Simulation summary

Formula, Space group, Theory, Result, observed
Ga2Ni6Sm3(110), Im-3m, the study of adsorption in HSE06+D4 (starting from r2SCAN's structures), "O* adsorption energy ΔE_ads (hybrid DFT, HSE06+D4) -2.69 eV; N* adsorption energy ΔE_ads (hybrid DFT, HSE06+D4) -1.88 eV; HSE06+D4 adsorption energy difference (N minus O) 0.81 eV", -
CaNbO3, Pnma, r2SCAN, average volume per atom 12.2 Å³/atom, -
alpha-Ti(20-23), P63/mmc, r2SCAN, work function φ 3.69 eV, Ti (P63/mmc): work function 4.33 eV (approximate)
K4BaI6, Cmcm, r2SCAN+rVV10, bulk modulus 14 GPa, -